* amorphous phase of HfO2, reaction Hf-O + H2 → Hf-H + H-O of one molecule with one Hf-O bond, at the saddle point for one 2.35 Å bond chosen for a low-lying saddle, Hf under attack bound to 6 O, departing O bound to 3 Hf at 101° and 139° from the bond: r2SCAN+rVV10 (remark: a learned potential made the glass) net atomic charge on the attacked Hf (Bader) 2.62 e, Bader charge of the leaving oxygen -1.26 e, Bader charge of the molecule-derived attacking H -0.46 e, net Bader charge on the transferring H 0.40 e
* reduced-density amorphous InGaZnO4 (ρ = 5.24 g cm⁻³), O atom (of a hydroxyl; neighbours Zn at 2.05 Å (which has 4 O), In at 2.16 Å (5 O); H at 0.962 Å; 0.96 Å from the defect) at interstitial H (charge -1; as a hydroxyl; nearest metals Zn at 2.7 Å, In at 2.8 Å, Ga at 2.8 Å, In at 3.0 Å and Zn at 3.1 Å): HSE06 ΔSCF on r2SCAN geometries (remark: a learned potential made the glass; metals trap two of the electrons, and in HSE06 such forms are almost never as stable as charge +1; includes a lasting rearrangement of the glass; without the cell's charged background, about 0.2 eV higher per unit of positive charge) O 1s XPS binding energy shift vs. the mean over O atoms in the defect-free film 1.22 eV
* wurtzite AlN with 41.7% Sc on the cation sublattice, (0001) film, ε_xx = ε_yy = -3%, single SQS cell (Al28Sc20N48): DFT-PBEsol (remark: the same calculation in r2SCAN+rVV10 missed its lab check) k_t^2 10.8 %
* diamond cubic Si (space group Fd-3m), In on Si's site next to interstitial Si, charge +1, atom: In with 5 Si at 2.42 to 2.72 Å, part of the defect: r2SCAN ΔSCF (remark: such values missed their lab check, which had only other elements; one k-point can split like atoms by about 0.3 eV) In 3d core-level binding energy shift relative to substitutional In on the Si site in charge state -1 1.62 eV, initial-state In 3d binding-energy shift with respect to the In_Si defect with charge -1 1.64 eV, final-state component of the In 3d CLS (vs. In_Si with q = -1) -0.02 eV
* H2O2 on an initially clean (100) surface of TiN, coverage 0.86 per nm², reacted: split into 2 × OH (on Ti), 1 O-O bond opened: r2SCAN+rVV10 (remark: this method missed its lab check; other products may be lower) reactive adsorption energy from the gas (negative if exothermic) -6.07 eV
* the gas-phase dissociation ZrCl3(NHMe) → ZrCl2(NHMe) + Cl: ωB97M-V//ωB97X-D3(BJ) (remark: not checked against measurements) D_0 4.99 eV
* Mg-Zr co-doped wurtzite GaN with 8.33% Mg and 8.33% Zr on the cation sites, (0001) film, ε_xx = ε_yy = +2%, single SQS cell (Ga40Mg4Zr4N48): DFT-PBEsol (remark: not checked against measurements) static dielectric constant in the c-plane, strain-clamped 11.40, κ_33 (static, fixed strain) 13.89
* gaseous ZrCpH, name: (cyclopentadienyl)hydridozirconium: binary-encounter-Bethe (BEB) theory on Hartree-Fock orbitals with an ωB97M-V threshold (remark: not checked against measurements; Hartree-Fock's electronic state may differ from DFT's) k_ion (Maxwellian electrons, k_BT = 2 eV) 1.9e-15 m³/s, k_ion (Maxwellian electrons, k_BT = 3 eV) 8.9e-15 m³/s, k_ion (Maxwellian electrons, k_BT = 5 eV) 3.8e-14 m³/s, k_ion (Maxwellian electrons, k_BT = 10 eV) 1.5e-13 m³/s
* dissociation of MoH2* into MoH* and H* on Si-terminated hexagonal MoSi2(10-11): r2SCAN+rVV10//rev-vdW-DF2 (remark: the same calculation in rev-vdW-DF2 missed its lab check; the surface itself rearranges; an adsorbed atom has sunk below the surface; the barrier may be far too high, as the path may not begin at the reactant's lowest pose) reaction barrier measured from the adsorbed reactant 0.49 eV
* the gas-phase ligand exchange IrCl3 + Zn(C2H5)2 → Ir(C2H5)Cl2 + Zn(C2H5)Cl: ωB97X-D3(BJ) (remark: a species has a lower, rearranged form) length of the newly formed Ir–C bond in the first product 2.02 Å, Ir-C Mayer BO (bond formed, product 1) 0.98, first product's Hirshfeld charge on iridium 0.24 e
* gas-phase negative ion formation via e⁻ + WCl4(NH2) → WCl3(NH2)⁻ + Cl: r2SCAN-D4//ωB97X-D3(BJ) (remark: not checked against measurements) 0 K thermochemical limit for the reaction 1.77 eV
* the gas-phase abstraction SiH3N(CH3)2 + CH3 → SiH3N(CH2)(CH3) + CH4: transition-state theory with Eckart tunneling on ωB97M-V//ωB97X-D3(BJ) common logarithm of the limiting high-pressure reaction probability per collision at 100 °C -8.3, common logarithm of the limiting high-pressure reaction probability per collision at 200 °C -7.5, common logarithm of the limiting high-pressure reaction probability per collision at 300 °C -6.9, common logarithm of the limiting high-pressure reaction probability per collision at 400 °C -6.5
* beta-Si3N4 (space group P63/m), B on Si's site next to C on N's site, charge -1, spin 1/2, on the N site with 3 Si at a mean 1.73 Å, about Cs symmetry, nucleus: N with 3 Si at 1.73 to 1.75 Å, 2.95 Å from the atom with the most spin, mean of 2 alike: DFT-HSE06 p-projected spin magnetization within the atom's PAW sphere 0.007 electrons
* TiSi (space group Pnma), (110) surface, outer planes as cut: Si/Si/Ti/Ti at depths of 0.0/0.3/0.7/1.2 Å, axes: 6.5 × 3.6 × 5.0 Å: optB88-vdW//rev-vdW-DF2 (remark: not checked against measurements) surface energy γ (at mid-range chemical potentials) 2.0 J/m²
* Ga2O3 (amorphous), O atom (bonded to 3 Ga; 2.68 Å from the defect) at an O vacancy holding two H (charge 0; as two H on metals; the missing O was bonded to 3 Ga; nearest metals Ga at 1.7 Å, Ga at 1.9 Å, Ga at 2.1 Å, Ga at 2.9 Å and Ga at 3.2 Å): DFT-r2SCAN (remark: not checked against measurements; a learned potential made the glass; with the core hole its sign may differ) initial-state chemical shift of the O 1s binding energy from its mean in the defect-free film -0.16 eV, initial-state ΔBE(O 1s) vs. the same atom without the defect 0.00 eV
* reaction C2H6* → C2H5* + H* on Si-terminated ZrSi2(021) (axes c < a < b): RPBE//rev-vdW-DF2 (remark: not checked against measurements) ΔE of reaction with adsorbates at infinite separation -0.38 eV
* Cl_O in amorphous In-Ga-Zn-O (In:Ga:Zn = 2:1:1), on the O site with neighbors Ga (1.86 Å), Ga (1.88 Å), Zn (2.10 Å) and In (2.14 Å) in the pristine host: HISS (remark: a learned potential made the glass; not checked against measurements; one site in one model) energy change on filling the oxygen vacancy from ½Cl2 (charge 0 before and +1 after, Fermi level at the conduction band edge, negative if favourable) -1.35 eV, energy change on filling the oxygen vacancy from ½Cl2 (charge +2 before and +1 after, Fermi level at the conduction band edge, negative if favourable) -2.29 eV
* amorphous oxide with a metal composition of In:Ga:Zn = 2:2:1, O atom (neighbours Zn at 1.89 Å (which has 4 O), In at 2.05 Å (6 O), In at 2.12 Å (6 O)), defect-free, melt-quenched sample 3, broadened by 1 eV, energy scale aligned to the experimental peak of ZnO: r2SCAN with half a core hole (remark: not checked against measurements; a learned potential made the glass) absolute height of the 1st of 3 peaks in the oxygen K-edge absorption spectrum 1.10 Mb, cross section at the 2nd of 3 maxima in the O K-edge NEXAFS 0.82 Mb, O K-edge XANES intensity at the top of peak 3 of 3 (as a cross section) 0.60 Mb
* wurtzite GaN (space group P63mc), Mn on Ga's site, in its lowest form at each charge: DFT-HSE06 (remark: not checked against measurements) ε(0/1-) − E_v 1.63 eV, pressure coefficient of the (0/-1) transition level relative to the valence band maximum 19 meV/GPa, pressure dependence of the (0/-1) level depth below E_C, d(E_C − E_T)/dP 19 meV/GPa [expt.: GaN (P63mc): defect level above the valence band 1.8 eV (for Mn, acceptor ionization energy)]
* second intermediate in the aqueous cleavage of the Si-O bond of Si(NHSiH3)(OSiH3)(OH)-OSiH3 (a cluster model of silicon oxynitride) by HF, 3 further explicit waters, etchant at 1 mol/L, associative path; at this point: adduct: ωB97M-V/SMD//B3LYP-D4 Wiberg bond index of the Si–O bond to the leaving group 0.67, IAO net charge q(Si) of the central atom 1.88 e, intrinsic atomic orbital (IAO) charge of the departing oxygen -1.01 e, Wiberg bond order of the new Si–F bond 0.52
* W substitutional at the S site of freestanding single-layer 2H-MoS2: rev-vdW-DF2 (remark: such values missed their lab check) ε(0/1-) − E_v 1.72 eV, E_c − ε(0/1-) 0.01 eV, (0/-1) transition level referenced to vacuum -4.44 eV
* free pair of neutral oxygen and technetium atoms, energies in the center-of-mass system, classical scattering by the repulsive branch of the lowest state identified: scalar-relativistic r2SCAN (remark: not checked against measurements) transport cross-section σ_tr at E = 100 eV 2.45 Å², transport cross-section σ_tr at E = 300 eV 1.55 Å², transport cross-section σ_tr at E = 1000 eV 0.802 Å², transport cross-section σ_tr at E = 3000 eV 0.363 Å²
* Ti(CH3CH(CH3)O)3(CH3C(CH3)O) adsorbed on Si-terminated C54-TiSi2(111): rev-vdW-DF2 adsorbate net charge from Bader charge analysis -1.37 e, work function change upon adsorption at one adsorbate per 1.82 nm² -0.80 eV, highest harmonic wavenumber of the adsorbate 3049 cm^-1
* the aqueous cleavage of the B-O bond of B(OH)2-OSi(OH)3 (a cluster model of borosilicate glass) by water (helped by H3PO4), 3 further explicit waters, etchant at 1 mol/L, associative path: B3LYP-D4/C-PCM (remark: this method missed its lab check) Gibbs free energy increase at 25 °C between the two points that define the ωB97M-V barrier 44.2 kJ/mol